Calculated properties

Task: estimate the r2SCAN+rVV10 result for a freestanding Hf₀.₅Zr₀.₅O₂ membrane with (111) faces and 6 cation layers, derived from the polar oIII polymorph (Pca2_1) (polar axis c, Hf and Zr in alternate planes, with 1 × (OH⁻ added on the positive face and H⁺ added on the negative face) per 45 Å² cell) (remark: not checked against measurements).
Answer: mean cation Bader charge QB in cation layer 1 from the positively polarised surface 2.65 e, mean cation Bader charge QB in cation layer 2 from the positively polarised surface 2.67 e, mean cation Bader charge QB in cation layer 3 from the positively polarised surface 2.67 e, mean cation Bader charge QB in cation layer 4 from the positively polarised surface 2.67 e, mean cation Bader charge QB in cation layer 5 from the positively polarised surface 2.68 e and mean cation Bader charge QB in cation layer 6 from the positively polarised surface 2.65 e

Q: What does r2SCAN + Boltzmann transport with a constant mean free path give for A15 Zr3Au (space group Pm-3n) (r2SCAN structure) (remark: not checked against measurements)?
A: The transverse Lorentz-force magnetoresistance Δρ/ρ (mean over three axes, B × MFP = 100 T nm) is 1.9 %, the transverse Lorentz-force magnetoresistance Δρ/ρ (mean over three axes, B × MFP = 1000 T nm) is 49 %, the orbital LMR at B × MFP = 100 T nm (mean of three axes) is 0.80 % and the orbital LMR at B × MFP = 1000 T nm (mean of three axes) is 10 %.

Task: estimate the PBEsol + Boltzmann transport result for Heusler LuCu2In (space group Fm-3m) (remark: the same calculation in r2SCAN missed its lab check).
Answer: electron mean free path λ at 295 K, from the ρλ product and the phonon-limited resistivity 9.54 nm and current-weighted electron MFP at 295 K 10.3 nm

Q: What does HSE06 ΔSCF on r2SCAN geometries give for the F interstitial paired with the H interstitial in m-hafnia (charge 0, atom: F with 3 Hf at 2.11 to 2.46 Å and 6 O at 2.24 to 2.57 Å, part of the defect) (remark: such values missed their lab check, which had only other elements)?
A: The F 1s XPS chemical shift vs. F on the O site (q = +1) is -1.91 eV.

Task: estimate the rev-vdW-DF2 result for the reaction Rh(cyclo[CH2CH2CHCHCH2CHCHCH])(EtCp)* → Rh(EtCp)* + cyclo[CH2CH2CHCHCH2CHCHCH]* on Rh(111) (remark: this method missed its lab check; DFT didn't follow the whole path).
Answer: ETS − EIS, with the adsorbed reactant as initial state 1.01 eV

Task: estimate the r2SCAN-D4/SMD//B3LYP-D4 with no outer waters result for the aqueous conversion of [Ga(C4H5NO2)(OH)(H2O)4]²⁺ (octahedral, singlet, ligand bound by 1 carbonyl O, protonated at amide N) to [Ga(C4H4NO2)(H2O)5]²⁺ (octahedral, singlet, ligand bound by 1 amide N) (balanced by liquid water; ligand, in any protonation state: succinimidate) (remark: not checked against measurements).
Answer: standard Gibbs energy change (ΔG°, 25 °C) -12.1 kJ mol⁻¹

Q: What does binary-encounter-Bethe (BEB) theory on Hartree-Fock orbitals with an ωB97M-V threshold give for gaseous SnF4(py) (name: tetrafluoro(pyridine)tin) (remark: not checked against measurements)?
A: The σ_ion (total, electron impact, 100 eV) is 16.5 Å², the σ_ion (total, electron impact, 200 eV) is 14.4 Å², the σ_ion (total, electron impact, 500 eV) is 9.07 Å² and the σ_ion (total, electron impact, 1000 eV) is 5.67 Å².

Task: estimate the r2SCAN+rVV10 result for F₂ adsorbed on a β-Si₃N₄(0001) surface terminated with 6.0 NH₂ nm⁻² and 6.0 NH nm⁻² (coverage 0.67 per nm², reacted: split into NH2F (with NH2 from the surface, unbound) and F (on Si), 1 F-F bond opened) (remark: not checked against measurements).
Answer: adsorption energy of the reacted state relative to the gas-phase molecule (negative if exothermic) -4.14 eV